Calculated properties

| Crystal | Space group | Method | Result |
|---|---|---|---|
| ordered MoS0.5Se1.5 | No. 25 | PET-OMAD-S+D3(BJ) (machine-learned potential) | V/N 18.1 Å^3/atom |
| SrGe2Se3 | No. 71 | HSE06 | D_calc 5.136 g cm⁻³; mean nearest-neighbour (NN) spacing 2.846 Å; unit cell dimension a 4.126 Å; b 5.878 Å; lattice parameter c 12.53 Å; average nearest-neighbor distance at the 6-coordinate Ge site 2.894 Å |